Computed values

formula; space group; system; functional; conduction-band effective mass [mₑ]
orthorhombic BaSnZr2O6; Pmm2; (010) in-plane biaxial strain of -1.2%; GGA-PBE; 0.80